First-principles data

AgCu2SiF8 in P-1; r²SCAN shifted to the HSE06 gap; photovoltaic efficiency limit of a 0.5 μm film from direct optical transitions: 7.7 %
Nb2Co7 in Fmmm; r2SCAN; upper limit of the phonon spectrum: 383 cm^-1; largest phonon DOS gap: 0 cm^-1